BEEF-vdW predicts that monoclinic Sc3SiTe5Y2 (space group #12) (remark: doubtful: it includes the strain energy of another functional's geometry) has a formation energy of -1.16 eV/atom.

PET-OMAD-S (machine-learned potential) predicts that Y2CuGe6 (space group Amm2) has a formation energy of -0.50 eV/atom.

r2SCAN gives rhombohedral Br6In2Zr (space group #148) (remark: doubtful: it includes the strain energy of another functional's geometry) a formation energy of -1.39 eV/atom.

rVV10 predicts that tetragonal Au8Sb (space group #139) (remark: doubtful: it includes the strain energy of another functional's geometry) has a formation energy of 0.07 eV/atom.

vdW-DF-C09 gives orthorhombic Bi4La2SbY3 (space group #44) (remark: doubtful: it includes the strain energy of another functional's geometry) a formation energy of -1.04 eV/atom.

r2SCAN gives tetragonal CdFrP (space group #129) a formation energy of -0.42 eV/atom.

r2SCAN gives corundum-type O3V2 (space group #167) a formation energy of -2.68 eV/atom. Experimentally, O3V2 (R-3c) has a formation enthalpy of -1213 kJ/mol (298 K).

HSE06 predicts that RbAuSeS2 (space group C2/c) has a formation energy of -0.51 eV/atom.

HSE06 gives tetragonal ordered Hf0.25Zr0.75N (space group #123) (remark: doubtful: it includes the strain energy of another functional's geometry) a formation energy of -1.83 eV/atom.

LDA predicts that β-RuP4 (space group P-1) (remark: doubtful: it includes the strain energy of another functional's geometry) has a formation energy of -0.53 eV/atom.

r2SCAN+D3(BJ)+SOC gives orthorhombic B7Mg (space group #74) a formation energy of -0.17 eV/atom.

SevenNet-l3i5 (machine-learned potential) gives tetragonal CoFe2Pd (space group #123) a formation energy of -0.09 eV/atom.

vdW-DF predicts that orthorhombic AsBaCaCdP (space group #36) (remark: doubtful: it includes the strain energy of another functional's geometry) has a formation energy of -1.09 eV/atom.

LDA gives trigonal Cd2HgTe6Zn3 (space group #157) a formation energy of -0.22 eV/atom.

MACE-MPA-0 (machine-learned potential) gives Ti3Sn (space group Cmcm) a formation energy of -0.31 eV/atom.

PET-OMat-S (machine-learned potential) predicts that tetragonal Ir4Nb3Zn (space group #123) has a formation energy of -0.45 eV/atom.